First-principles data

Calculations on the (110) ScN surface in #225 (bulk cleaved between layers separated by 1.59 Å, 15.9 Å slab with Sc and N in each outermost layer, after relaxation in the 1×1 cell, Sc lying 1.38 Å inward of the outermost atom) with DFT-r2SCAN yield an outward relaxation relative to the bulk-terminated position of 0.11 Å, an in-plane displacement from the bulk position of 0.00 Å, a net Bader charge of 1.85 e and a closest Sc-N contact of 2.108 Å.
Calculations on the (11-20) surface of IrAl3 in P63/mmc (Na3As-type structure, 17.1 Å slab, relaxed in the 1×1 cell, cut between atomic planes 2.13 Å apart, with Ir and Al outermost on both sides, for the Ir atom 0.31 Å below the outermost atom) with DFT-r2SCAN yield an outward relaxation relative to the bulk-terminated position of -0.17 Å, an in-plane displacement from the bulk position of 0.03 Å, a net Bader charge of -4.46 e and a closest Ir-Al contact of 2.358 Å.